| formula | space group | system | functional | remark | result |
|---|---|---|---|---|---|
| monoclinic Ga$_{4}$AlP$_{3}$Sb$_{2}$ | Cm | - | r²SCAN+SOC | doubtful: it includes the strain energy of another functional's geometry | heat of formation -0.39 eV atom⁻¹ |
| (010) orthorhombic Ti$_{3}$Ru$_{3}$Ni$_{2}$Al$_{2}$ surface | Amm2 | 4.1 Å thick film | r²SCAN | - | mean nearest-neighbor separation 2.454 Å; extent of the slab's atomic coordinates along the surface normal 2.429 Å; separation of the closest pair of atoms 2.408 Å |